{"compound": "alpha-alumina", "space_group": "R-3c", "system": "La–O defect pair (La_Al–O_i), charge -1, spin 1/2, about C1 symmetry, nucleus: Al with 7 O at 1.84 to 2.12 Å, 1.85 Å from the atom with the most spin", "method": "DD-PBE0 on HSE06 geometries", "remark": "this charge is never the stable one", "quadrupole coupling constant C_Q(²⁷Al) [MHz]": 3.25, "atomic spin population (Voronoi partitioning) [electrons]": -0.008}
{"compound": "one adsorbed Ag atom on a (110)-oriented Cu substrate compressed by 3% along both in-plane directions", "method": "GGA-PBEsol", "remark": "the same calculation in r2SCAN+rVV10 missed its lab check on metal adatoms", "adsorption energy relative to the free atom (negative = bound) [eV]": -2.982}
{"compound": "Ru(0001) (clean)", "system": "band of the in-plane vibration of H bonded to three Ru (the higher in wavenumber of 2 such; one mode per cell) at the reacting site after the step SiHMe3 → SiMe3* + H*, simulation cell of 1.0 nm²", "method": "rev-vdW-DF2", "remark": "not checked against measurements; the product may have lower forms", "out-of-plane IR intensity per cell [km/mol]": 9.4}
{"compound": "amorphous InZnO_x (In/Zn = 1/5)", "system": "Zn atom (neighbours O at 1.91, 1.97, 2.00 and 2.04 Å; nearest metal Zn at 2.66 Å), no defects, quench #4", "method": "LAK ΔSCF on r²SCAN geometries", "remark": "not checked against measurements; a learned potential made the glass", "XPS chemical shift ΔE_b of the Zn 2p level relative to its mean in the defect-free film [eV]": -0.11}
{"compound": "Mo(PhMe)2 adsorbed on Mo(110) precovered with 1.1 PhMe per nm²", "system": "A = 1.75 nm²", "method": "rev-vdW-DF2", "remark": "this method missed its lab check on clean surfaces", "adsorption energy E_ads (negative = bound) [eV]": -1.70, "ΔE_ads relative to the clean surface (positive = weaker adsorption) [eV]": 0.35}
{"compound": "gaseous TaCl4(dmp)", "system": "name: tetrachloro(3-dimethylaminopropyl)tantalum", "method": "G0W0@ωB97X-D3(BJ)//ωB97X-D3(BJ)", "remark": "not checked against measurements", "IE of occupied level 7, numbered from the top with degenerate levels merged [eV]": 12.3, "IE of occupied level 8, numbered from the top with degenerate levels merged [eV]": 12.7, "IE of occupied level 9, numbered from the top with degenerate levels merged [eV]": 12.9, "IE of occupied level 10, numbered from the top with degenerate levels merged [eV]": 13.1, "IE of occupied level 11, numbered from the top with degenerate levels merged [eV]": 13.4, "IE of occupied level 12, numbered from the top with degenerate levels merged [eV]": 13.7}
{"compound": "magnesium oxide", "system": "B–N defect pair (B_Mg–N_O), charge 0, atom: N with 1 B at 1.41 Å and 5 Mg at 2.12 to 2.28 Å, part of the defect", "method": "r²SCAN ΔSCF", "remark": "such values missed their lab check", "ΔE_B(N 1s) relative to N_O (q = -1) [eV]": 2.48, "initial-state term of ΔE_B(N 1s) (reference: N on the O site, defect charge -1) [eV]": 2.24, "final-state relaxation contribution to the N 1s BE shift (reference: N on the O sublattice at charge -1) [eV]": 0.24}
{"compound": "CH4* → CH3* + H* on Al/Cu-terminated η2-CuAl(001) (axes b < c < a)", "method": "optB88-vdW//rev-vdW-DF2", "remark": "not checked against measurements", "Δ_rE for separately adsorbed species [eV]": -0.18}
{"compound": "the aqueous cleavage of the Si-O bond of Si(OH)3-OSi(CH3)3 (a cluster model of a silylated oxide or low-k film) by HF with H3O⁺", "system": "3 further explicit waters, etchant at 1 mol/L, its parts already together, an alternative to the lowest path found, associative path", "method": "ωB97M-V/C-PCM//B3LYP-D4", "remark": "this method missed its lab check", "Gibbs free energy barrier at 25 °C (largest rise from the reactants or any preceding minimum) [kJ mol⁻¹]": 74.4}
{"compound": "am-Ga2O3", "system": "Ga atom (bonded to 5 O; 3.78 Å from the defect) at an O vacancy holding one H (charge +1; as H on metal; the missing O was bonded to 3 Ga; nearest metals Ga at 1.9 Å, Ga at 1.9 Å, Ga at 2.2 Å, Ga at 3.2 Å and Ga at 3.4 Å)", "method": "r²SCAN", "remark": "not checked against measurements; a learned potential made the glass; without the cell's charged background, about 0.2 eV higher per unit of positive charge; with the core hole its sign may differ", "initial-state contribution to the Ga 1s binding energy shift from the average over Ga atoms in the defect-free film [eV]": 0.37, "initial-state ΔBE(Ga 1s) vs. the same atom without the defect [eV]": 0.39}
{"compound": "HCOO adsorbed on Rh(111) precovered with 3.0 PF3 per nm²", "system": "1.01 nm² cell", "method": "rev-vdW-DF2", "remark": "this method missed its lab check on clean surfaces", "formation energy taking H2O(g), CH4(g) and H2(g) as reference states [eV]": 1.08, "ΔE_ads relative to the clean surface (positive = weaker adsorption) [eV]": -0.05}
{"compound": "amorphous HfO2 with 6.7 OH per nm²", "system": "surface Hf atom (bonded to 6 O, and to O of the adsorbate; 3.1 Å below the adsorbate-free surface's top heavy atom) beside intact adsorbed SOCl2, coverage 0.84 per nm²", "method": "r²SCAN+rVV10", "remark": "one small patch, and a learned potential made the glass; at best metastable, as a reacted form is lower", "smallest bonded Hf–O distance [Å]": 2.00, "max. Hf-O bond distance [Å]": 2.34, "Hf(surface)-O(adsorbate) bond distance [Å]": 2.62}
{"compound": "gaseous YCl3(py)", "system": "name: trichloro(pyridine)yttrium", "method": "binary-encounter-Bethe (BEB) theory on Hartree-Fock orbitals with an ωB97M-V threshold", "remark": "not checked against measurements", "electron-impact total ionization cross section (TICS) at 100 eV [Å²]": 23.5, "electron-impact total ionization cross section (TICS) at 200 eV [Å²]": 18.6, "electron-impact total ionization cross section (TICS) at 500 eV [Å²]": 10.8, "electron-impact total ionization cross section (TICS) at 1000 eV [Å²]": 6.56}
{"compound": "monoclinic zirconia", "space_group": "P21/c", "system": "Al–La defect pair (Al_Zr–La_Zr), charge -1, spin 1/2, about C1 symmetry, nucleus: Zr with 7 O at 2.03 to 2.36 Å, 2.15 Å from the atom with the most spin", "method": "HSE", "remark": "this charge is never the stable one; the isotropic part is numerically unsure by about 3 MHz; the isotropic part lacks core polarization", "zirconium-91 principal hyperfine coupling (smallest in magnitude) [MHz]": 12.8, "intermediate-magnitude principal value of the ⁹¹Zr hyperfine tensor [MHz]": 14.2, "⁹¹Zr hyperfine interaction tensor eigenvalue of greatest magnitude [MHz]": 15.2}
{"compound": "penetration of atomic hydrogen into the silicon-terminated (10-12) surface of TaSi2", "system": "H areal density 1.0 nm⁻², from the energetically preferred site in the top 2.15 Å to that 2.15–4.3 Å below the surface", "method": "RPBE on rescaled rev-vdW-DF2 geometries", "remark": "not checked against measurements; not the effective barrier, as the route passes a lower minimum that would trap the atom", "transition-state energy relative to the initial state, excluding zero-point energy [eV]": 0.48}
{"compound": "amorphous Ta2O5 with 4.7 OH groups/nm²", "system": "C atom (in C6H18N3Zr; bonded to 3 H and N; one of 6 alike) of the adsorbed product of the step O-H* + Zr(NMe2)4 → O-Zr(NMe2)3* + HNMe2, at a coverage of 0.79/nm²", "method": "r²SCAN+rVV10", "remark": "one small patch, and a learned potential made the glass; the surface is metastable, as it has a lower form; the product may have lower forms", "d_C-H [Å]": 1.10, "d_C-N [Å]": 1.45, "vertical position with respect to the top non-H surface atom prior to adsorption [Å]": 0.3}
{"compound": "CH2OH* on Ir(111) at an EtCp precoverage of 1.9 nm⁻²", "system": "A = 1.61 nm²", "method": "optB88-vdW//rev-vdW-DF2", "remark": "the same calculation in rev-vdW-DF2 missed its lab check on clean surfaces; the clean surface's cell may differ in width", "ΔE_ads relative to the clean surface (positive = weaker adsorption) [eV]": 0.15}
{"compound": "aqueous reduction reaction [VOF4(H2O)]⁻ + H⁺ + e⁻ ⟶ [VF4(OH)(H2O)]⁻", "method": "PBE0-D3(BJ)/SMD//B3LYP-D4 with no outer waters", "remark": "the same calculation in ωB97M-V/SMD missed its lab check; the method's mean absolute error on like measurements is 0.38 V", "standard reduction potential vs. SHE [V]": 0.65}
{"compound": "a-InGaZnO (In:Ga:Zn = 1:2:1)", "system": "O atom (bonded to 3 Ga; 2.70 Å from the defect) at an O vacancy (charge +2; the missing O was bonded to 1 In and 2 Ga; nearest metals Ga at 2.1 Å, Ga at 2.3 Å, In at 3.2 Å, In at 3.4 Å and Ga at 3.5 Å)", "method": "r²SCAN", "remark": "such values missed their lab check; a learned potential made the glass; the structure isn't a minimum in HSE06; includes a lasting rearrangement of the glass; the sign means little, as η is near 1", "¹⁷O C_Q [MHz]": -4.52, "asymmetry parameter of the nuclear quadrupole interaction": 0.93}
{"compound": "amorphous GaZnO_x (Ga/Zn = 5/1)", "system": "O atom (neighbours Ga at 1.86 Å (which has 5 O), Zn at 1.96 Å (5 O), Zn at 1.97 Å (4 O), Ga at 2.14 Å (5 O)), non-defective cell, melt-quench realization 1, spectrum broadened by 1 eV, photon energies calibrated using the experimental ZnO peak", "method": "r²SCAN with a full core hole", "remark": "such values missed their lab check; a learned potential made the glass", "O K-edge onset energy (σ = 0.25 Mb) [eV]": 532.68, "spectral centroid E_c of the oxygen K-edge absorption in the range 528 to 548 eV [eV]": 539.40, "oxygen K-edge absorption peak energy (1st of 3 peaks) [eV]": 534.7, "energy of the 2nd of 3 peaks in the O K-edge XANES [eV]": 539.4, "photon energy at the 3rd of 3 O K-edge absorption maxima [eV]": 541.6}
{"compound": "copper dialuminide", "space_group": "I4/mcm", "system": "Mn-O pair (Mn on Cu's site and interstitial O), θ-phase, 96 lattice sites per supercell, pair distance 3.84 Å, sharing 1 host neighbour, O sitting next to 4 Al atoms", "method": "r²SCAN", "closest O-Al contact [Å]": 1.91}
{"compound": "thermal ALD of CoSi2 on Si-terminated CoSi2(111) from Co2(CO)8, then Si2Cl6, then H2", "system": "doses: 10 Pa for 2 s then 100 Pa for 10 s then 100 Pa for 10 s, with 5 s purges", "method": "a mean-field microkinetic model on RPBE//rev-vdW-DF2 (worse than guessing on published processes)", "remark": "this model missed its lab check; growth from the precursor alone may be false; the model has no sink for the precursor's carbon, so any that stays limits growth; no growth of CoSi2; that may be false, as this functional puts deposition too far uphill", "net per-cycle Co growth at 200 °C [atoms/nm²]": 0.0061, "net per-cycle Si growth at 200 °C [atoms/nm²]": 0.0059}
{"compound": "4H-silicon carbide", "system": "B–F defect pair (B_C–F_i), 4H polytype, charge +1, Cs symmetry, atom: the defect's F, with 1 B and 1 Si as neighbours", "method": "r²SCAN", "largest principal self-force constant with all other atoms frozen [eV/Å²]": 41.3, "second-largest eigenvalue of the single-atom Hessian (all other atoms frozen) [eV/Å²]": 5.02, "self-force constant along the softest principal axis with the rest of the lattice frozen [eV/Å²]": 2.93}
{"compound": "hydroxylated (101) face of α-cristobalite (SiO2) bearing 4.9 Q³ silanols per nm²", "system": "etch step (*CH2)Si(CH3)3 + HF(g) → *CH3 + SiF(CH3)3(g) (HF breaking the last Si-C back bond), in-plane cell area of 1.63 nm²", "method": "r²SCAN+rVV10", "barrier ZPE correction (referenced to the adsorbed initial state) [eV]": -0.03, "zero-point vibrational energy (ZPVE) contribution to the transition state energy relative to isolated reactants [eV]": 0.07, "ZPE correction to the reactant adsorption energy [eV]": 0.1, "ΔZPE of reaction (isolated reactants to isolated products) [eV]": 0.06}